DFT (r2SCAN) run on LaPd2Al2 in P4/nmm, Ag substituting for Pd (4-fold site), 1 in 16 finished: substitution energy = 1.32 eV
WC run on Rb2RuI6 in Fm-3m, cubic (remark: doubtful: it includes the strain energy of another functional's geometry) finished: formation enthalpy = -0.98 eV/atom
DFT (r2SCAN) run on CaPt5Sb in P-1, triclinic, In_Sb, substitution level 1/6 (remark: doubtful: it includes the strain energy of another functional's geometry) finished: substitution energy = 0.16 eV
DFT (r2SCAN) run on CdIn2O4 in I41/amd, tetragonal, Mg_Cd, substitution level 1/4 finished: substitution energy = -2.94 eV
r²SCAN+SOC run on In3S4 in P-1, triclinic finished: density of states N(E) averaged over approximately EF ± 0.4 eV = 0.184 states/eV per atom
DFT (PBEsol) run on cubic K₂LaRuO₆ in Fm-3m, cubic, substitutional Rb on the K site, sublattice concentration 1/6 finished: density of states N(E) averaged over approximately EF ± 0.4 eV = 0.474 states/eV per atom
HSEsol run on Ta5W4Ru, film, in (110) orientation,, ~9 Å thick, outermost Ru replaced by Ni finished: work function φ = 4.93 eV
hybrid DFT (HSE06) run on CaY2Se4 in Imma, orthorhombic finished: calculated largest energy gap near the Fermi level = 1.948 eV, calculated ε(lowest unoccupied) − ε(highest occupied) = 1.948 eV
DFT (r2SCAN) run on ScRh4Ga3 in R-3m, neutral Sc-on-Rh antisite (14-fold site), 32-atom cell finished: density of states N(E) averaged over approximately EF ± 0.4 eV = 0.359 states/eV per atom
r²SCAN+D3(BJ) run on TiSnTaS6 in Cm, monoclinic, 2D sheet, 1-layer finished: nearest-neighbor distance averaged over all atoms = 2.452 Å, z_max − z_min of the atomic positions = 2.915 Å, lattice parameter a = 3.482 Å, b = 18.55 Å
DFT (PBEsol) run on Mn2Sn3Pb in Fmm2 finished: mean atomic volume = 19.5 A^3/atom
HISS run on (110)-oriented Sc2NiGa surface in P4/mmm, tetragonal, thickness t = 6.8 Å finished: work function φ = 3.78 eV
r²SCAN+rVV10 run on CuSiO3 in Pmma, orthorhombic, Fe_Cu, substitution level 1/8 (remark: not the ground state) finished: substitution energy = -0.77 eV
DFT (r2SCAN) run on NiAgCu2Al6 in P3m1, trigonal, Au_Ni, substitution level 1/4 finished: substitution energy = 1.07 eV
r²SCAN+rVV10 run on PtPb2 in I4/mcm, tetragonal, As_Pb, substitution level 1/16 finished: density of states N(E) averaged over approximately EF ± 0.4 eV = 0.458 states/eV per atom
hybrid DFT (HSE06) run on γ-InSe, Re_In (site 2 of 2), substitution level 1/14 (remark: doubtful: it includes the strain energy of another functional's geometry) finished: substitution energy = 4.01 eV
DFT (r2SCAN) run on LaScSn6 in P4/mmm, tetragonal finished: density of states N(E) averaged over approximately EF ± 0.4 eV = 0.518 states/eV per atom
DFT-LDA run on (100)-oriented TiTa surface in P4/nmm, tetragonal, thickness t = 11.4 Å finished: density of states N(E) averaged over approximately EF ± 0.2 eV = 1.599 states/eV per atom
DFT (r2SCAN) run on Ti3Co2Au3 in P-62m, (10-10) surface, 17.6 Å film finished: work function φ = 4.08 eV
PET-MAD-S 1.6 (machine-learned potential) run on Ta3Ga2N in P4132, cubic finished: formation enthalpy = -0.64 eV/atom
DFT-LDA run on W2Ru3Co3 in P-6m2, hexagonal, neutral V_W (site 1 of 2), 24-atom simulation cell, with respect to the elemental phases (remark: doubtful: it includes the strain energy of another functional's geometry) finished: defect formation enthalpy ΔHf = 4.40 eV
DFT (PBEsol) run on CdHg3Zn2S6 in P3m1, trigonal, Mg_Zn (site 2 of 2), substitution level 1/6 finished: substitution energy = -1.36 eV
DFT (r2SCAN) run on W2NCl8 in P-1, F substituting for Cl (site 4 of 4), 1 in 24 finished: density of states N(E) averaged over approximately EF ± 0.4 eV = 0.454 states/eV per atom
r²SCAN+D3(BJ) run on Hf5SSe9 in P3m1, trigonal, neutral V_Se (site 3 of 9), 45-atom simulation cell, with respect to the elemental phases finished: defect formation enthalpy ΔHf = 4.14 eV